one He atom on free-standing graphene with a divacancy whose 4 rim atoms each carry one H, at the transition state for passing through / r2SCAN+rVV10 / widening of the opening (mean in-plane move of the nearest C atoms away from the guest) 0.05 Å / largest displacement of an atom of the sheet 0.37 Å / deformation energy of the sheet 0.62 eV / net spin moment 0.00 μB